formula & symmetry & case & method & refractive index at 450 nm, if that lies below the direct gap & birefringence at 450 nm, if that lies below the direct gap \\
\hline
LuMgScSe4 & Imma, #74 & gap: G0W0, wavelength: 450, thickness: 500 & r²SCAN with independent particles and G0W0's gap, at 450 nm & 2.58 & 0.043 \\